DFT results

With r2SCAN+rVV10, we obtain for the BiSbTeSe2 (01-18) surface (R3m) a surface energy of 0.38 J/m². Calculations on the (101) surface of Ag2GaBSe4 (I-4) with r2SCAN+rVV10 yield a surface energy of 0.44 J/m². With r²SCAN, we obtain for the Mn6Co6Ga3Ge (11-20) surface (R-3m) a surface energy of 1.84 J/m². With r2SCAN+rVV10, we obtain for the Pd5ZnAl2 (031) surface (Pbam) a surface energy of 1.92 J/m². With r²SCAN, we obtain for the (100) surface plane of strontium hafnate (SrHfO3) (Pnma) a surface energy of 1.45 J/m². With r²SCAN, we obtain for the 6H-BaFeO3 (10-12) surface (P63/mmc) a surface energy of 1.07 J/m². Calculations on the CsHg3Bi (105) surface (I4mm) with r2SCAN+rVV10 yield a surface energy of 0.40 J/m². Calculations on the In2Ga (110) surface (I4/mcm) with r2SCAN+rVV10 yield a surface energy of 0.57 J/m². Calculations on the Na2Cu2HfS4 (11-2) surface (C2/m) with r²SCAN yield a surface energy of 0.46 J/m². Calculations on the AgCuGa2O4 (10-10) surface (P-6m2) with r²SCAN yield a surface energy of 0.88 J/m². With r²SCAN, we obtain for the Mg2WN3 (20-1) surface (C2/c) a surface energy of 0.82 J/m². With r²SCAN, we obtain for the Ti2Re (01-11) surface (P-3m1) a surface energy of 2.44 J/m². Calculations on the Ag2Ga2SeS3 (110) surface (C2) with r2SCAN+rVV10 yield a surface energy of 0.57 J/m². With r2SCAN+rVV10, we obtain for the AlICl2 (021) surface (C2/m) a surface energy of 0.08 J/m². With r²SCAN, we obtain for the (100) surface of Ba2La2O5 (Pbam) (remark: may be polar) a surface energy of 0.85 J/m². Calculations on the (111) surface of Cd2Ru2O7 (Fd-3m) with r²SCAN (remark: may be polar) yield a surface energy of 1.23 J/m². Calculations on the Ca4CoNi2C5 (001) surface (C2/m) with r2SCAN+rVV10 yield a surface energy of 1.06 J/m². Calculations on the scheelite-type yttrium orthovanadate (001) surface with r²SCAN yield a surface energy of 0.84 J/m². With r2SCAN+rVV10, we obtain for the Na4PbBi3 (221) surface (Pmma) a surface energy of 0.43 J/m². With r²SCAN, we obtain for the Hf2MoAl3 (10-10) surface (P63/mmc) a surface energy of 1.83 J/m². With r2SCAN+rVV10, we obtain for the (221) surface of NaSn3Te4 (Cmmm) a surface energy of 0.38 J/m². With r2SCAN+U, we obtain for the TlFeMo2O8 (01-12) surface (P-3) a surface energy of 0.27 J/m². Calculations on the D022 niobium trialuminide (110) surface (I4/mmm) with r2SCAN+rVV10 yield a surface energy of 2.26 J/m². With r²SCAN, we obtain for the (100) surface of Bi4Ta2O11 (P-1) a surface energy of 0.55 J/m².